Q: What does r²SCAN give for CdAlSbS [Pmn2₁]?
A: The total magnetic moment per atom is 0.00 Bohr magnetons per atom.

Q: What does r2SCAN+rVV10 give for SrZrN₂ [P4/nmm]?
A: The total magnetic moment per atom is 0.00 Bohr magnetons per atom.

Task: estimate the r²SCAN result for DyV₂Fe₁₀ [Immm] (remark: 4f moments left out).
Answer: total magnetic moment per atom 1.52 Bohr magnetons per atom
Experimentally, DyV2Fe10 (ThMn12 type, I4/mmm) has a saturation moment per atom of 0.512 μB (4.2 K).

Q: What does r2SCAN+rVV10 give for LiAlGeTe₄ [I4̄]?
A: The total magnetic moment per atom is 0.00 Bohr magnetons per atom.

Task: estimate the r2SCAN+rVV10 result for Ca₂CdSeS₂ [Cmcm].
Answer: total magnetic moment per atom 0.00 Bohr magnetons per atom

Task: estimate the r²SCAN result for TiMoAs2 [P-3m1].
Answer: total magnetic moment per atom 0.00 Bohr magnetons per atom

Task: estimate the r2SCAN+rVV10 result for NaTl [Cmcm].
Answer: total magnetic moment per atom 0.00 Bohr magnetons per atom

Q: What does r2SCANh give for ZnAl₂GeN₄ [Pmn2₁]?
A: The total magnetic moment per atom is 0.00 Bohr magnetons per atom.

Task: estimate the r²SCAN result for NaAgPdSe₂ [Cmc2₁].
Answer: total magnetic moment per atom 0.00 Bohr magnetons per atom

Task: estimate the r²SCAN result for Cs₂Ag₃In [Pmma].
Answer: total magnetic moment per atom 0.00 Bohr magnetons per atom

Q: What does r²SCAN give for Ca₇Sb₃N₂ [I4/mmm]?
A: The total magnetic moment per atom is 0.00 Bohr magnetons per atom.

Task: estimate the r²SCAN result for La₃BiSe₆ [Cmc2₁].
Answer: total magnetic moment per atom 0.00 Bohr magnetons per atom

Q: What does PBEsol give for GaNb3N4 [Pm-3m]?
A: The total magnetic moment per atom is 0.00 Bohr magnetons per atom.

Task: estimate the r2SCAN+rVV10 result for CaNd₃O₄Se₂Br [Amm2] (remark: 4f moments left out).
Answer: total magnetic moment per atom 0.00 Bohr magnetons per atom

Q: What does r²SCAN give for C14 Laves phase KNa₂?
A: The total magnetic moment per atom is 0.00 Bohr magnetons per atom.

Task: estimate the PBEsol result for Ti₃SnO₈ [P2].
Answer: total magnetic moment per atom 0.00 Bohr magnetons per atom